Computed values

[PBEsol+D3(BJ)] Li4Si2SeS5 (P1) (remark: doubtful: it includes the strain energy of another functional's geometry): energy of mixing from Li2SiSe3 and Li2SiS3 in the Cc structure = -2.297 meV/atom